Computed values

[optB86b-vdW] Ba4Au2CuAgAs4 (space group Imm2) (remark: doubtful: it includes the strain energy of another functional's geometry): Ba2AuCuAs2–Ba2AuAgAs2 mixing energy (P-6m2 endmembers as reference) = -2.337 meV per atom